Calculated properties

Within ωB97M-V//ωB97X-D3(BJ), the gas-phase oxidative addition Ir(EtCp) + CH3OH → IrH(CH3O)(EtCp) (remark: this method missed its lab check on activation energies; strong spin-orbit coupling is left out) is found to have an enthalpy of the singlet transition state relative to the separated reactants at 298 K of -64.7 kJ/mol. the gas-phase reaction Pb(NMe2)2 → PbH(NMe2) + MeN=CH2 was studied in ωB97M(2)//PBE0-D3(BJ) (remark: not checked against measurements), where its one-step enthalpy of the transition state relative to the reactants at 298 K equals 131.6 kJ/mol. the gas-phase reaction MoOF4 + Si(NH2)(OSiH3)3 → Mo(NHSi(OSiH3)3)(OH)F4 (second reactant: a molecular model of an amino group on oxide; surface modeled: silicon oxynitride) was studied in PW6B95-D3(BJ)//ωB97X-D3(BJ) (remark: not checked against measurements), where its enthalpy of the singlet transition state relative to the separated reactants at 298 K equals 126.8 kJ/mol. Within r2SCAN-D4//PBE0-D3(BJ), the gas-phase reaction Se(NEtMe)2 + H2O → Se(NEtMe)(OH) + HNEtMe (remark: not checked against measurements; the barrier from the reactants' complex may be much higher) is found to have a one-step enthalpic barrier at 298 K, measured from the isolated reactants of 90.0 kJ/mol. Within ωB97M(2)//PBE0-D3(BJ), the gas-phase reaction As(NMe2)3 + HF → AsF(NMe2)2 + HNMe2 (remark: not checked against measurements; the reactants first form a complex; the barrier from the reactants' complex may be much higher) is found to have a one-step enthalpic barrier at 298 K, measured from the isolated reactants of 2.6 kJ/mol. the gas-phase reaction BiH2(iBu) → BiH + isobutane was studied in ωB97M-V//PBE0-D3(BJ) (remark: not checked against measurements; the products need a change of spin), where its one-step enthalpy of the transition state relative to the reactants at 298 K equals 146.5 kJ/mol, its ΔG‡ (298 K, 1 bar), one step equals 147 kJ/mol, its ΔG‡ (500 K, 1 bar), one step equals 146 kJ/mol and its ΔG‡ (700 K, 1 bar), one step equals 146 kJ/mol. the gas-phase reaction RuCp2 + NH3 → RuCp(NH2) + CpH was studied in ωB97M-V//PBE0-D3(BJ) (remark: not checked against measurements; the saddle lies below the separated products; the barrier from the reactants' complex may be much higher), where its one-step enthalpic barrier at 298 K, measured from the isolated reactants equals 244.1 kJ/mol, its ΔG‡ (298 K, 1 bar), one step, relative to separated reactants equals 282 kJ/mol, its ΔG‡ (500 K, 1 bar), one step, relative to separated reactants equals 308 kJ/mol and its ΔG‡ (700 K, 1 bar), one step, relative to separated reactants equals 334 kJ/mol. the Ti(N(CH3)2)3(SiH3) + HN(CH3)2 product channel of the gas-phase Ti(N(CH3)2)4 + SiH4 reaction was studied in ωB97M-V//ωB97X-D3(BJ) (remark: not checked against measurements), where its enthalpy of the singlet transition state relative to the separated reactants at 298 K equals 122.9 kJ/mol. Within r2SCAN-D4//ωB97X-D3(BJ), the gas-phase abstraction reaction of SiH2Cl2 with NH2 to give SiHCl2 and NH3 (remark: the same calculation in ωB97M-V missed its lab check on activation energies) is found to have a Δ‡H at 298 K (doublet PES, referenced to separated reactants) of -3.2 kJ/mol. Within PBE0-D3(BJ), the gas-phase reaction Ba(iPr-amd)2 + H2O → Ba(OH)(iPr-amd) + HiPr-amd (iPr-amd: N,N'-diisopropylacetamidinato) (remark: not checked against measurements; the saddle lies below the separated products; the reactants first form a complex; the barrier from the reactants' complex may be much higher) is found to have a one-step enthalpic barrier at 298 K, measured from the isolated reactants of -72.1 kJ/mol and an entropy change from separated reactants to the transition state of one step (298 K, 1 bar) of -143 J/(mol K). Within ωB97M(2)//PBE0-D3(BJ), the gas-phase reaction ZnF2 + H2S → ZnF(SH) + HF (remark: not checked against measurements; the reactants first form a complex; the barrier from the reactants' complex may be much higher) is found to have a one-step enthalpic barrier at 298 K, measured from the isolated reactants of -9.5 kJ/mol. the gas-phase reaction SiH2(NEt2)2 + HF → SiHF(NEt2)2 + H2 was studied in ωB97M(2)//PBE0-D3(BJ) (remark: not checked against measurements; the barrier from the reactants' complex may be much higher), where its one-step enthalpic barrier at 298 K, measured from the isolated reactants equals 100.6 kJ/mol. the gas-phase reaction La(NMe2)3 + H2O → La(NMe2)2(OH) + HNMe2 was studied in r2SCAN-D4//ωB97M-V (remark: not checked against measurements; the saddle lies below the separated products; the reactants first form a complex; a lower saddle may have been missed; the barrier from the reactants' complex may be much higher), where its one-step enthalpic barrier at 298 K, measured from the isolated reactants equals -79.4 kJ/mol. Within ωB97M-V//ωB97X-D3(BJ) (ωB97X-V for some structures), the gas-phase reaction MoOF4 + Si(OH)3(Si(OH)3) → MoO(Si(OH)3)F3 + SiF(OH)3 (second reactant: a molecular model of an oxygen vacancy, which is an Si-Si bond; surface modeled: silica) (remark: not checked against measurements; another of the model's groups binds in the highest saddle, which may lie too low) is found to have an enthalpy of the singlet transition state relative to the separated reactants at 298 K of 57.6 kJ/mol. the gas-phase reaction WCl6 + NH3 → WCl5(NH2) + HCl was studied in CCSD(T)//PBE0-D3(BJ) (remark: not checked against measurements; the barrier from the reactants' complex may be much higher), where its one-step enthalpic barrier at 298 K, measured from the isolated reactants equals 74.6 kJ/mol. Within PW6B95-D3(BJ)//ωB97X-D3(BJ), the gas-phase oxidative addition Pt(CH3)2(cod) + HI → PtH(CH3)2(cod)I (cod: 1,5-cyclooctadiene) (remark: the same calculation in ωB97M-V missed its lab check on activation energies) is found to have an enthalpy of the singlet transition state relative to the separated reactants at 298 K of 40.3 kJ/mol. Within ωB97M-V//PBE0-D3(BJ), the gas-phase reaction WCl5 + H2 → WHCl4 + HCl (remark: not checked against measurements; spin-orbit coupling is treated only roughly) is found to have a one-step enthalpic barrier at 298 K, measured from the isolated reactants of 109.5 kJ/mol, a ΔG‡ (298 K, 1 bar), one step, relative to separated reactants of 143 kJ/mol, a ΔG‡ (500 K, 1 bar), one step, relative to separated reactants of 167 kJ/mol and a ΔG‡ (700 K, 1 bar), one step, relative to separated reactants of 192 kJ/mol. Within PBE0-D3(BJ), the gas-phase reaction ZnH(vinyl) → Zn + C2H4 (remark: not checked against measurements) is found to have a one-step enthalpy of the transition state relative to the reactants at 298 K of 300.7 kJ/mol and an entropy change from reactants to transition state at 298 K and 1 bar, one step of 9 J/(mol K). Within PW6B95-D3(BJ)//ωB97X-D3(BJ), the gas-phase ligand exchange MoH2Cp2 + Al(C2H5)3 → MoH(C2H5)Cp2 + AlH(C2H5)2 (remark: not checked against measurements) is found to have an enthalpy of the singlet transition state relative to the separated reactants at 298 K of 117.4 kJ/mol. the gas-phase reaction Ti(N(CH3)2)4 → Ti(CH3NCH2)(N(CH3)2)2 + HN(CH3)2 was studied in CCSD(T)//PBE0-D3(BJ) (remark: the same calculation in ωB97M-V missed its lab check on main-group barriers; the saddle lies below the separated products), where its Eyring activation enthalpy at 298 K (single step) equals 148.8 kJ/mol. Within r2SCAN-D4//PBE0-D3(BJ), the gas-phase reaction Ti(NMe2)3(NEt2) → TiH(NMe2)3 + EtN=CHMe (remark: not checked against measurements) is found to have a one-step enthalpy of the transition state relative to the reactants at 298 K of 178.3 kJ/mol. the gas-phase reaction BH2(NHtBu) → BH2(NH2) + Me2C=CH2 was studied in r2SCAN-D4//PBE0-D3(BJ) (remark: not checked against measurements), where its one-step enthalpy of the transition state relative to the reactants at 298 K equals 306.9 kJ/mol. the gas-phase silylation NbI5 + SiH4 → Nb(SiH3)I4 + HI was studied in PBE0-D3(BJ)//ωB97X-D3(BJ) (remark: not checked against measurements; the saddle lies below the separated products), where its enthalpy of the singlet transition state relative to the separated reactants at 298 K equals 73.7 kJ/mol. the gas-phase reaction MoO2(tBu-amd)2 + NH3 → MoO2(NH2)(tBu-amd) + HtBu-amd (tBu-amd: N,N'-di-tert-butylacetamidinato) was studied in ωB97M-V//PBE0-D3(BJ) (remark: not checked against measurements; the barrier from the reactants' complex may be much higher), where its one-step enthalpic barrier at 298 K, measured from the isolated reactants equals 80.1 kJ/mol, its ΔG‡ (298 K, 1 bar), one step, relative to separated reactants equals 132 kJ/mol, its ΔG‡ (500 K, 1 bar), one step, relative to separated reactants equals 166 kJ/mol and its ΔG‡ (700 K, 1 bar), one step, relative to separated reactants equals 200 kJ/mol.